formula, system, method, remark, "ε(+1/-1) − E_VBM, Si0.5Ge0.5 [eV]"
interstitial H near the interface of SiO2 on Si0.5Ge0.5(001) strained to Si, "4.0 Å into the Si0.5Ge0.5 from interface 2, bonded to 2 Si at charge +1, bonded to 1 Si at charge -1", HISS, one site in one model; its depth differs with its charge; the same calculation in HSE06 missed its lab check, 0.60